Computed values

monoclinic HfO2 [P21/c], Mg on Hf's site next to W on Hf's site, charge +1, spin 1/2, about C1 symmetry, nucleus: Hf with 7 O at 2.03 to 2.21 Å, 2.17 Å from the atom with the most spin / r2SCAN on HSE06 geometries (remark: this charge is never the stable one; the isotropic part lacks core polarization) / isotropic ¹⁷⁷Hf hyperfine coupling a -18.9 MHz / axial ¹⁷⁷Hf hyperfine coupling b (A∥ = a + 2b) -0.81 MHz